## HfS<sub>4</sub>Si (space group C2/m, monoclinic)
r2SCAN results
formation energy: -1.22 eV/atom

## Nb<sub>15</sub>O<sub>37</sub> (space group C2/m, monoclinic)
r2SCAN results
formation energy: -2.88 eV/atom

## C<sub>2</sub>Hf<sub>2</sub>N<sub>2</sub>ScZr (space group Pmma, orthorhombic)
r2SCAN results
formation energy: -1.61 eV/atom

## BSe (space group P-3m1, trigonal)
HSE06+D3 results
formation energy: -0.24 eV/atom

## Rb2Y2Ti3O10 (space group P21/c)
r2SCAN results
formation energy: -3.29 eV/atom

## As<sub>4</sub>OSSn<sub>6</sub> (space group Pm, monoclinic)
r2SCAN results
formation energy: -0.23 eV/atom

## ordered BSe<sub>0.5</sub>S<sub>0.5</sub> (space group Cm, monoclinic)
HSE06 results
formation energy: -0.36 eV/atom

## Nb<sub>2</sub>NiO<sub>6</sub> (space group P4<sub>2</sub>/mnm, tetragonal)
r2SCAN+U results
formation energy: -2.62 eV/atom

## BaBeF<sub>2</sub>H<sub>2</sub> (space group Pnma, orthorhombic)
r2SCAN results
formation energy: -2.20 eV/atom

## K12PbTi11S30 (space group P1)
r2SCANh results
formation energy: -1.50 eV/atom

## CoI<sub>4</sub>MgSbSc<sub>2</sub> (space group P3m1, trigonal)
r2SCAN+rVV10 results
formation energy: -1.09 eV/atom

## GeSe<sub>2</sub> (space group P4<sub>2</sub>/nmc, tetragonal)
r2SCAN results
formation energy: -0.28 eV/atom
expt.: GeSe2 (phase not stated): formation enthalpy = -93.2 kJ/mol (single crystal, 298.15 K, mean of two discrepant calorimetric methods, uncertainty 12 kJ/mol, fluorine combustion)

## AuRb (space group F-43m, cubic)
r2SCAN+rVV10 results
formation energy: 0.05 eV/atom

## CeZr2N4 (space group Cmcm)
r2SCAN results
formation energy: -1.76 eV/atom

## C<sub>8</sub>Cs<sub>3</sub> (space group R-3m, rhombohedral)
r2SCAN+rVV10 results
formation energy: -0.05 eV/atom

## CoGa<sub>2</sub>Rh (space group Fm-3m, cubic)
PBEsol results
formation energy: -0.48 eV/atom

## Al<sub>2</sub>Rh<sub>3</sub>Ti (space group P4/nmm, tetragonal)
r2SCAN-L results
formation energy: -1.01 eV/atom

## Ca<sub>14</sub>H<sub>2</sub>O<sub>39</sub>Ti<sub>13</sub> (space group Pm, monoclinic), non-spin-polarized
r2SCAN+U results
formation energy: -3.30 eV/atom

## Ca<sub>3</sub>ErLiO<sub>5</sub> (space group C2, monoclinic)
r2SCANh results
formation energy: -3.19 eV/atom

## O<sub>3</sub>W (space group P-42<sub>1</sub>m, tetragonal)
r2SCAN results
formation energy: -2.28 eV/atom
expt.: O3W (monoclinic, P21/c): formation enthalpy = -842.7 kJ/mol (298 K)

## CdInO2 (space group R-3m)
r2SCAN results
formation energy: -1.28 eV/atom

## CuNi<sub>7</sub>Si<sub>4</sub> (space group P-62m, hexagonal)
r2SCAN results
formation energy: -0.47 eV/atom

## SeSi<sub>3</sub>TiZr (space group Cmcm, orthorhombic)
r2SCAN results
formation energy: -0.87 eV/atom

## Bi<sub>2</sub>O<sub>32</sub>Sn<sub>23</sub>Sr<sub>7</sub> (space group P1, triclinic)
r2SCAN results
formation energy: -1.72 eV/atom